Simulation summary

compound	case	functional	remark	result
the gas-phase ion-pair formation e⁻ + TiCl4(NH3) → TiCl4⁻ + NH3⁺ + e⁻	-	ωB97M-V//ωB97X-D3(BJ)	not checked against measurements	thermodynamic threshold (T = 0 K) 7.67 eV
bond scission in a free SiH(NSi2H6) molecule to form SiH and NSi2H6	-	CCSD(T)//ωB97X-D3(BJ)	not checked against measurements	D_0 4.69 eV
low-density a-InGaZnO4 (ρ = 4.75 g/cm³)	O atom (bonded to 3 In and 1 Zn at 2.04 to 2.31 Å), defect-free quenched configuration #7	r²SCAN with semicore states	such values missed their lab check; a learned potential made the glass	nuclear quadrupole coupling constant C_Q of ¹⁷O 4.49 MHz
single molybdenum adatom on molybdenum (110) with germanium on a quarter of the top-layer lattice sites	-	r²SCAN+rVV10	the added element's arrangement is assumed	energy change on swapping places with a surface atom -1.551 eV